Simulation summary

| formula | case | functional | remark | result |
|---|---|---|---|---|
| a-SiO₂ | one triplet O2 molecule, at the bottleneck of one simulation cell, in a ring of 8 Si and 8 O, centered 2.06 Å from the nearest atom of the unperturbed glass, shortest O–O contact 2.56 Å | rev-vdW-DF2 on r2SCAN+rVV10 geometries | not checked against measurements; a learned potential made the glass; the search can miss sites where the gas takes an electron or reacts | permeation barrier (highest point on the lowest-barrier path through the glass, relative to the free gas) 0.80 eV; diffusion activation energy ED (maximum along the most favourable pathway through the glass, measured from the most stable site) 1.07 eV |
| amorphous SiOCN with 11% H (modelled as Si40O40N18C10H14) | one N2 molecule, at one cell's bottleneck, in a ring of 9 Si, 2 C, 4 N and 3 O atoms, centred 1.93 Å from the nearest atom of the undisturbed glass, closest contact N to H 2.42 Å | PBE0-D3(BJ) on r2SCAN+rVV10 geometries | not checked against measurements; the glass is a bond-switching model; for the intact gas, which may also react with the glass | permeation barrier (highest point on the lowest-barrier path through the glass, relative to the free gas) 1.04 eV; diffusion activation energy ED (maximum along the most favourable pathway through the glass, measured from the most stable site) 1.38 eV |
| organosilicate glass (SiCOH) with CH2 as a quarter of its bridges (modelled as Si32C16O48H32) | one H2O molecule, at one cell's bottleneck, centred 1.75 Å from the nearest atom of the undisturbed glass, closest contact H to O 1.89 Å | rev-vdW-DF2 on r2SCAN+rVV10 geometries | not checked against measurements; the glass is a bond-switching model | permeation barrier (highest point on the lowest-barrier path through the glass, relative to the free gas) -0.12 eV; diffusion activation energy ED (maximum along the most favourable pathway through the glass, measured from the most stable site) 0.41 eV |
| hydrogenated amorphous silicon carbide (a-SiC:H, 42 at.% H, Si₄₀C₄₄H₆₀ cell) | one H2O molecule | rev-vdW-DF2 on r2SCAN+rVV10 geometries | not checked against measurements; the glass is a bond-switching model; in some cells a lower path may be missing, or what the saddle joins is unconfirmed, or the barrier is only a lower bound for its path | median permeation activation energy EP (5 cells, maximum along the most favorable pathway through the glass, measured from the free gas) 1.05 eV; diffusion energy barrier ΔE_diff (top of the easiest pathway through the glass, with the lowest-energy site as zero), median value for 5 cells 1.52 eV |
| organosilicate glass (SiCOH) with two methyl groups to three Si (modelled as Si27C18O45H54) | one N2 molecule, at one cell's bottleneck, centred 2.03 Å from the nearest atom of the undisturbed glass, closest contact N to H 2.57 Å | rev-vdW-DF2 on r2SCAN+rVV10 geometries | not checked against measurements; the glass is a bond-switching model; what the saddle joins is unconfirmed; one of the path's saddles is unconfirmed, so the barrier may be too low; the top is approximate, as no saddle converged | permeation barrier (highest point on the lowest-barrier path through the glass, relative to the free gas) 0.10 eV; diffusion activation energy ED (maximum along the most favourable pathway through the glass, measured from the most stable site) 0.30 eV |
| a-ZrO₂ | one Kr atom, passing through a ring of 5 Zr and 5 O at one periodic cell's bottleneck, centred 1.79 Å from the nearest atom of the undisturbed structure, closest contact 2.52 Å between Kr of the gas and O of the glass | r2SCAN on r2SCAN+rVV10 geometries | not checked against measurements; a learned potential made the glass; bonds of the glass change; a lower path may be missing | permeation barrier (highest point on the lowest-barrier path through the glass, relative to the free gas) 5.98 eV; diffusion activation energy ED (maximum along the most favourable pathway through the glass, measured from the most stable site) 3.80 eV |
| FSG dielectric (SiOF) with [F] = 7 at.% (Si₃₆F₈O₆₈) | one N2 molecule, passing through a ring of 8 Si and 8 O at one periodic cell's bottleneck, centred 2.42 Å from the nearest atom of the undisturbed structure, closest contact 2.73 Å between N of the gas and O of the glass | r2SCAN+rVV10 | not checked against measurements; the glass is a bond-switching model | permeation barrier (highest point on the lowest-barrier path through the glass, relative to the free gas) 0.28 eV; diffusion activation energy ED (maximum along the most favourable pathway through the glass, measured from the most stable site) 0.56 eV; ZPE correction to the permeation barrier 0.04 eV |
| hydrogenated amorphous silicon carbonitride (a-SiCN:H, 39 at.% H, Si₃₆N₂₂C₂₈H₅₄ cell) | one He atom, in the ring of 12 Si, 5 C and 7 N atoms forming one cell's bottleneck, centered 1.76 Å from the closest atom of the undeformed glass, with a closest contact of 1.93 Å between He and H | rev-vdW-DF2 on r2SCAN+rVV10 geometries | not checked against measurements; the glass is a bond-switching model | permeation barrier (highest point on the lowest-barrier path through the glass, relative to the free gas) 0.47 eV; diffusion activation energy ED (maximum along the most favourable pathway through the glass, measured from the most stable site) 0.52 eV |
| non-crystalline SiO₂ with 1 mol of OH per 6 mol of Si (simulation cell Si₃₆O₇₅H₆) | one Kr atom, passing through a ring of 7 Si and 7 O at one periodic cell's bottleneck, centred 2.16 Å from the nearest atom of the undisturbed structure, closest contact 2.75 Å between Kr of the gas and O of the glass | PBE0-D3(BJ) on r2SCAN+rVV10 geometries | not checked against measurements; the glass is a bond-switching model | permeation barrier (highest point on the lowest-barrier path through the glass, relative to the free gas) 1.42 eV; diffusion activation energy ED (maximum along the most favourable pathway through the glass, measured from the most stable site) 1.77 eV |
| amorphous Si-O-C network in which 9% of the atoms are C and none are H (model stoichiometry Si₄₂C₁₀O₆₄) | one HF molecule, diffusion bottleneck of a single cell, in an Si13C1O12 ring, centered 2.87 Å from the closest atom of the guest-free glass, closest contact d(H–O) = 2.29 Å | r2SCAN on r2SCAN+rVV10 geometries | not checked against measurements; the glass is a bond-switching model; for the intact gas, which may also react with the glass; a lower path may be missing | permeation barrier (highest point on the lowest-barrier path through the glass, relative to the free gas) -0.15 eV; diffusion activation energy ED (maximum along the most favourable pathway through the glass, measured from the most stable site) 0.26 eV |
| amorphous Nb2O5 | one Ar atom, at one cell's bottleneck, in a ring of 7 Nb and 7 O atoms, centred 1.84 Å from the nearest atom of the undisturbed glass, closest contact Ar to O 2.46 Å | PBE0-D3(BJ) on r2SCAN+rVV10 geometries | not checked against measurements; a learned potential made the glass; bonds of the glass change | permeation barrier (highest point on the lowest-barrier path through the glass, relative to the free gas) 2.32 eV; diffusion activation energy ED (maximum along the most favourable pathway through the glass, measured from the most stable site) 1.97 eV |
| carbon-doped oxide (SiCOH) with one CH3 per Si (amorphous Si₂₂C₂₂O₃₃H₆₆ model) | one HF molecule, at the limiting aperture of a single model cell, centered 1.89 Å from the closest atom of the undeformed glass, with a nearest contact of 2.02 Å from diffusant H to network H | PBE0-D3(BJ) on r2SCAN+rVV10 geometries | not checked against measurements; the glass is a bond-switching model; a lower path may be missing; the top is approximate, as no saddle converged | permeation barrier (highest point on the lowest-barrier path through the glass, relative to the free gas) -0.10 eV; diffusion activation energy ED (maximum along the most favourable pathway through the glass, measured from the most stable site) 0.39 eV |